formula  system  theory  remark  fixed-geometry +1 → 0 level above the valence-band edge of 4H-SiC [eV]  structural relaxation energy after vertical charging, q = +1 to q = 0 [eV]  mass-weighted structural difference between the equilibrium geometries in charge states +1 and 0 [amu^½ Å]
near-interface O vacancy in SiO2/4H-SiC(11-20)  at a depth of 2.2 Å in amorphous SiO2 from interface 2, 2-fold coordinated by Si  HSE06  one site in one model; one charge is only metastable; this method missed its lab check; includes rebonding  3.15  4.56  9.4